Q: What does GGA-PBEsol give for ordered Si₁.₅Ge₀.₅C in C222, #21 (under 6 GPa)?
A: The atomic volume is 12.8 Å^3/atom.